formula & symmetry & system & functional & remark & result \\
\hline
diamond cubic Si & - & Ge-vacancy complex & HSE & shallow levels aren't counted & highest stable charge state 2 e \\
diamond-cubic Ge & Fd-3m & C on Ge's site next to N on Ge's site & HSE & shallow levels aren't counted & highest stable charge state 0 e; most negative thermodynamically stable charge state -3 e \\
monoclinic ZrO2 & P21/c & Si on Zr's site & HSE & shallow levels aren't counted & highest stable charge state 1 e \\
4H-SiC & - & complex formed by a Si antisite on the C site and an Al atom occupying a Si lattice site & HSE & Al_Si–Si_C(+5) may not be converged; shallow levels aren't counted & highest stable charge state 5 e \\
InGaZnO$_{4}$ & P2/m & complex formed by interstitial F and a Si atom occupying a Ga lattice site, ordered arrangement of the alloy atoms & HSE & Si_Ga–F_i(+2) can rearrange into a lower defect; Si_Ga–F_i can rearrange into a lower defect; the host may rearrange around Si_Ga–F_i(+2); shallow levels aren't counted & highest stable charge state 2 e \\
monoclinic Ga$_{2}$O$_{3}$ & - & complex formed by a Ti atom occupying a Ga lattice site and an Al atom occupying a Ga lattice site & HSE & shallow levels aren't counted & highest stable charge state 1 e; most negative thermodynamically stable charge state 0 e \\
zinc blende AlAs & - & interstitial H & HSE & shallow levels aren't counted & highest stable charge state 1 e; most negative thermodynamically stable charge state -1 e \\
C & Fd$\bar{3}$m & complex formed by a substitutional P atom and a substitutional Mg atom & HSE & shallow levels aren't counted & highest stable charge state 1 e; most negative thermodynamically stable charge state -1 e \\
w-AlN & - & complex formed by a S atom occupying a N lattice site and a Be atom occupying an Al lattice site & HSE & shallow levels aren't counted & highest stable charge state 1 e; most negative thermodynamically stable charge state 0 e \\
cubic BAs & F-43m & Be on B's site next to Si on As's site & HSE & shallow levels aren't counted & highest stable charge state 0 e; most negative thermodynamically stable charge state -2 e \\
bixbyite In2O3 & Ia-3 & Be on In's site & HSE & the host may rearrange around Be_In(+1); shallow levels aren't counted & highest stable charge state 1 e \\
wurtzite GaN & P6$_{3}$mc & complex formed by a Ga self-interstitial and an Al atom occupying a Ga lattice site & HSE & Al_Ga–Ga_i(+3) has rearranged away from the named sites; shallow levels aren't counted & highest stable charge state 3 e \\
ferroelectric orthorhombic HfO$_{2}$ & - & complex formed by an Y atom occupying a Hf lattice site and a Ta atom occupying a Hf lattice site & HSE & shallow levels aren't counted & highest stable charge state 1 e \\
h-BN & - & complex formed by a C atom occupying a N lattice site and a Be atom occupying a B lattice site & HSE & shallow levels aren't counted & highest stable charge state 1 e; most negative thermodynamically stable charge state -2 e \\
zinc blende GaAs & - & complex formed by a vacant Ga site and a Te atom occupying an As lattice site & HSE & shallow levels aren't counted & highest stable charge state 0 e; most negative thermodynamically stable charge state -2 e \\
cubic Sc2O3 & Ia-3 & N on O's site & HSE & shallow levels aren't counted & highest stable charge state 4 e; most negative thermodynamically stable charge state -1 e \\
zincite (ZnO) & - & complex formed by a S atom occupying an O lattice site and an Ag atom occupying a Zn lattice site & HSE & Ag_Zn–S_O(+5) can rearrange into a lower defect; Ag_Zn–S_O(+5) has rearranged away from the named sites; the host may rearrange around Ag_Zn–S_O(+5); Ag_Zn–S_O(+5) may not be converged; shallow levels aren't counted & highest stable charge state 5 e \\
alpha-Al$_{2}$O$_{3}$ & R$\bar{3}$c & complex formed by interstitial H and a F atom occupying an O lattice site & HSE & a lower state of F_O–H_i(+3) may be missing; shallow levels aren't counted & highest stable charge state 3 e \\
beta-Si3N4 & P63/m & Ge on Si's site next to O on N's site & HSE & shallow levels aren't counted & highest stable charge state 1 e \\
alpha-quartz SiO$_{2}$ & P3$_{2}$21 & complex formed by interstitial F and interstitial F & HSE & the host may rearrange around F_i–F_i(0); shallow levels aren't counted & highest stable charge state 0 e \\
ZrSiO4 & I41/amd & N on O's site & HSE & N_O(+5) can rearrange into a lower defect; N_O(+5) may not be converged; the host may rearrange around N_O(+5); shallow levels aren't counted & highest stable charge state 5 e \\
zinc-blende InP & F-43m & Be on In's site next to Cd on In's site & HSE & the host may rearrange around Be_In–Cd_In(0); shallow levels aren't counted & highest stable charge state 0 e \\
rutile GeO$_{2}$ & - & oxygen divacancy & HSE & v_O–v_O(+4) may not be converged; shallow levels aren't counted & highest stable charge state 4 e \\
rutile SnO$_{2}$ & - & Al atom occupying a Sn lattice site & HSE & shallow levels aren't counted & highest stable charge state 1 e; most negative thermodynamically stable charge state -1 e \\